Task: estimate the MS-B86bl result for Pt8NiAu in P4/m, no. 83.
Answer: computed band-gap energy 0.00 eV

Q: What does HSE06 give for Sr4HfPbO8 in P2/m (+4.5% shear strain between [001] and [010])?
A: The computed band-gap energy is 3.42 eV.